r2SCAN+rVV10 predicts that GaGeTe2 (R3m) has a total magnetic moment per atom of 0.0 μB per atom.